Calculated properties

HSEsol run on Td-tungsten telluride finished: V/N = 26.2 Å3/atom
LAK run on InGdBa2Te5 [Cmc2_1, no. 36] finished: formation enthalpy = -1.47 eV atom⁻¹